Task: estimate the PBEsol ΔSCF on r2SCAN+rVV10 geometries result for a C atom (in C3H9Si; bonded to 3 H and Si; one of 3 alike) of reacted SiMe3Cl (split into C3H9Si (on O) and Cl (on Hf)) on hydroxylated monoclinic HfO2(001), with 7.6 bridging OH per nm² (coverage 0.95 per nm²) (remark: its lab check passed, but had no case like this; other products may be lower).
Answer: C 1s core ionization energy (relative to the vacuum level of the surface with no adsorbate, calibrated using one experimental peak) 288.86 eV

Q: What does PBEsol ΔSCF on r2SCAN+rVV10 geometries give for a C atom (bonded to 3 H and C; 1.8 Å above the adsorbate-free surface's top heavy atom) of intact adsorbed C2H6 on (2×2)-O_fcc/Ir(111) at θ_O = 0.25 (surface coverage 0.98 nm⁻²)?
A: The C 1s BE (vs. EF, one-point calibration to experiment) is 283.46 eV.

Q: What does PBEsol ΔSCF on r2SCAN+rVV10 geometries give for a C atom (bonded to 3 H and C; C-C 1.53 Å; one of 3 alike) of intact adsorbed SiH3(NiPr2) on bare, unpassivated amorphous InGaZnO₄ (surface coverage 0.86 nm⁻²) (remark: its lab check passed, but had no case like this; one small patch, and a learned potential made the glass; partly dissociated, with a bond stretched by over 18%; at best metastable, as a reacted form is lower; a bond of the surface opens)?
A: The C 1s core ionization energy (relative to the vacuum level of the surface with no adsorbate, calibrated using one experimental peak) is 291.01 eV.

Task: estimate the HSE06 ΔSCF on r2SCAN+rVV10 geometries result for a C atom (in C8H11O2Si; bonded to H and 2 C; one of 5 alike) of the adsorbed product of the step O-H* + SiPh(OMe)3 → O-SiPh(OMe)2* + MeOH on silanol-terminated SiO₂ (α-cristobalite, (101) face) with 4.9 single ≡Si–OH sites per nm² (surface coverage 0.61 nm⁻²) (remark: its lab check passed, but had no case like this; the product may have lower forms).
Answer: C 1s core ionization energy (relative to the vacuum level of the surface with no adsorbate, calibrated using one experimental peak) 290.45 eV

Q: What does RPBE ΔSCF on r2SCAN+rVV10 geometries give for a C atom (bonded to 2 C and S, and to Mo of the surface) of intact adsorbed PhSH on clean Mo(110) surface (surface coverage 0.89 nm⁻²) (remark: its lab check passed, but had no case like this; at best metastable, as a reacted form is lower)?
A: The C 1s BE (vs. EF, one-point calibration to experiment) is 284.73 eV.

Task: estimate the PBEsol ΔSCF on r2SCAN+rVV10 geometries result for a C atom (bonded to 3 H and N; one of 8 alike) of intact adsorbed Hf(NMe2)4 on clean CoSi₂(111) with the surface stacking sequence Si/Co/Si (surface coverage 0.91 nm⁻²) (remark: its lab check passed, but had no case like this).
Answer: C 1s BE (vs. EF, one-point calibration to experiment) 285.40 eV

Task: estimate the RPBE ΔSCF on r2SCAN+rVV10 geometries result for a C atom (in C2H6N; bonded to 3 H and N; one of 2 alike) of reacted Sn(NMe2)4 (split into C6H18N3Sn (on Ti) and C2H6N (on Ti)) on bare (100) face of TiN (surface coverage 0.86 nm⁻²) (remark: its lab check passed, but had no case like this; other products may be lower).
Answer: C 1s BE (vs. EF, one-point calibration to experiment) 285.88 eV

Task: estimate the PBEsol ΔSCF on r2SCAN+rVV10 geometries result for a C atom (in C2H6N; bonded to 3 H and N; one of 2 alike) of reacted SiMe2(NMe2)2 (split into C4H12NSi (on Ge and Si) and C2H6N (on Si)) on clean Si₀.₅Ge₀.₅(100)-p(2×2) with buckled dimers (surface coverage 0.82 nm⁻²) (remark: its lab check passed, but had no case like this; one random arrangement of the alloy; other products may be lower).
Answer: C 1s core ionization energy (relative to the vacuum level of the surface with no adsorbate, calibrated using one experimental peak) 290.27 eV